## La<sub>4</sub>ThBi<sub>5</sub> (I4/m), (100)-oriented surface
r2SCAN+rVV10 results
E<sub>surf</sub>: 0.87 J m⁻²

## NiTeO4 (P21/c)
Boltzmann equation in r2SCAN+U results
remark: without scattering by spins
r2SCAN+U Boltzmann-transport phonon thermal conductivity anisotropy factor (highest/lowest direction) at T = 300 K: 1.63
lattice thermal conductivity along the least conductive direction at 300 K (BTE, r2SCAN+U): 15.82 W/mK
average κ<sub>lat</sub> (r2SCAN+U, 300 K): 19.5 W/mK

## Ca<sub>2</sub>BiScO<sub>6</sub> (P2<sub>1</sub>/c)
DD-RSH-CAM with spin-orbit coupling results
calculated E<sub>gap</sub>: 5.03 eV

## ordered In<sub>0.75</sub>Ga<sub>0.25</sub>Bi (P-43m), (310)-oriented surface
r2SCAN+rVV10 results
E<sub>surf</sub>: 0.50 J m⁻²